crystal & system & method & remark & energy barrier relative to the adsorbed reactants [eV] & transition-state energy relative to the separated reactants [eV] & reverse barrier from the adsorbed products [eV] & overall energy barrier including desorption (largest rise from any state to a subsequent one) [eV] \\
\hline
α-cristobalite SiO$_{2}$(101) at a hydroxyl coverage of 4.9 nm⁻² (one OH per silanol Si) & reaction O-Si(SiCl3)Cl2* + OH → O-Si(SiCl3)Cl(OH)* + Cl (ligand's substitution by a radical; following O-H* + Si2Cl6 → O-Si(SiCl3)Cl2* + HCl; the grafted Si is bonded to one O of the surface; SiCl3 = trichlorosilyl), cell area 1.63 nm² & r²SCAN+rVV10 & not checked against measurements; a barrierless path may exist & 0.02 & -0.25 & 0.83 & 0.33 \\